First-principles data

DFT (r2SCAN) gives cubic molybdenum (Im3̄m) (under (112)[111̄] shear, all other stress components relaxed) a length of the most stretched Mo–Mo bond at 0% shear strain of 2.729 Å, a length of the most stretched Mo–Mo bond at 1.4% shear strain of 2.746 Å, a length of the most stretched Mo–Mo bond at 3.5% shear strain of 2.773 Å, a length of the most stretched Mo–Mo bond at 7% shear strain of 2.824 Å, a length of the most stretched Mo–Mo bond at 10.5% shear strain of 2.881 Å and a length of the most stretched Mo–Mo bond at 14% shear strain of 2.940 Å.